Calculated properties

Within r²SCAN+rVV10, PbLa3I3 [No. 214] is found to have a bulk modulus of 31 GPa.

NaAg7Cd4Si4Te8Se8 [No. 1] was studied in r²SCAN+rVV10, where its bulk modulus equals 39 GPa.

Within LDA, Y31NbAg32 [No. 229] is found to have a bulk modulus of 85 GPa.

SrMg8Ag4 [No. 139] was studied in r²SCAN, where its bulk modulus equals 50 GPa.